Calculated properties

Q: What does r2SCAN+rVV10 give for KCuFeSe2 in Cccm?
A: The net moment is 0.00 μB/atom.

Q: What does r2SCAN+rVV10 give for CaCuAlP2 in P3m1?
A: The net moment is 0.00 μB/atom.

Q: What does r2SCAN+rVV10 give for Pt5S2Br6 in Immm?
A: The net moment is 0.00 μB/atom.

Task: estimate the r2SCAN+rVV10 result for NaAlS2 in P-3m1.
Answer: net moment 0.00 μB/atom

Task: estimate the vdW-DF3-opt2 result for RbKO in R-3m.
Answer: net moment 0.00 μB/atom

Task: estimate the DFT (r2SCAN) result for YCo4Ni in P63/mmc.
Answer: net moment 1.12 μB/atom

Task: estimate the r2SCAN+rVV10 result for CaGeP2 in I-42d.
Answer: net moment 0.00 μB/atom

Q: What does DFT-PBE give for LuYAl2O6 in P21/m?
A: The net moment is 0.00 μB/atom.

Q: What does DFT-PBE give for Al(HF2)3 in P6322?
A: The net moment is 0.00 μB/atom.

Q: What does rev-vdW-DF2 give for Tl4SI2 in C2/m?
A: The net moment is 0.00 μB/atom.

Task: estimate the DFT (r2SCAN) result for YMnNi in Pnma.
Answer: net moment 1.29 μB/atom

Q: What does DFT-PBE give for BaHfN2 in I-42d?
A: The net moment is 0.00 μB/atom.

Q: What does DFT (r2SCAN) give for MnCrOs2O5F3 in Pmn21?
A: The net moment is 0.00 μB/atom.

Task: estimate the hybrid DFT (HSE06) result for hexagonal K3Bi in P63/mmc.
Answer: net moment 0.00 μB/atom

Q: What does r2SCAN+rVV10 give for CsPaSe3 in R-3m?
A: The net moment is 0.00 μB/atom.

Task: estimate the DFT (r2SCAN) result for KAg2F4 in I4/mmm.
Answer: net moment 0.00 μB/atom

Q: What does r2SCAN+rVV10 give for Li4TiS4 in C2?
A: The net moment is 0.00 μB/atom.

Task: estimate the DFT (r2SCAN) result for HfBeSi in P63/mmc.
Answer: net moment 0.00 μB/atom

Task: estimate the DFT (r2SCAN) result for Be2Al2O5 in Cmc21.
Answer: net moment 0.00 μB/atom

Task: estimate the DFT (r2SCAN) result for ordered Na0.5Li0.5Si in C2/c.
Answer: net moment 0.00 μB/atom

Task: estimate the DFT (r2SCAN) result for Ba2As in P-3m1.
Answer: net moment 0.00 μB/atom

Task: estimate the DFT (r2SCAN) result for K2PdTe in Cmcm.
Answer: net moment 0.00 μB/atom

Q: What does r2SCAN+U give for Cu2NiO4 in C2/c?
A: The net moment is 0.00 μB/atom.

Q: What does r2SCAN+rVV10 give for PbEu2SnTe4 in P4/mmm?
A: The net moment is 0.00 μB/atom.

Task: estimate the DFT (r2SCAN) result for ThNi2Si in P63/mmc.
Answer: net moment 0.00 μB/atom

Task: estimate the DFT-PBE result for Eu2PI in R-3m.
Answer: net moment 3.50 μB/atom

Task: estimate the DFT (r2SCAN) result for Fe2O3 in Cm.
Answer: net moment 0.50 μB/atom
As measured, Fe2O3 (γ, spinel with vacant octahedral sites, Fd-3m) has a saturation moment per atom of 0.495 μB (per Fe8/3O4 formula unit).

Q: What does r2SCAN+rVV10 give for Ta3BN in Pnma?
A: The net moment is 0.00 μB/atom.

Task: estimate the hybrid DFT (HSE06) result for KHB2O4 in P1.
Answer: net moment 0.00 μB/atom

Q: What does DFT (LDA) give for FeB in Cmcm?
A: The net moment is 0.00 μB/atom.
Measurements on FeB (FeB type, Pnma) find a saturation moment per atom of 0.56 μB (bulk magnetic measurements).

Task: estimate the DFT (r2SCAN) result for YNbO4 in P2/c.
Answer: net moment 0.00 μB/atom

Q: What does r2SCAN+rVV10 give for Cs3Cd2F7 in P21/m?
A: The net moment is 0.00 μB/atom.